Computed values

When MnNp3N6 (Cmc21) is calculated with r2SCAN, the shortest Mn–N bond length is 1.76 angstrom and the shortest Np–N bond length is 2.21 angstrom.